Simulation summary

We ran r2SCAN+U on Fe1 O5 Si1 Ti1 (space group C2/c, no. 15) and found that its mass per unit volume is 3.86 g/cm^3 and its E_compound − E_competing phases is 16 meV/atom.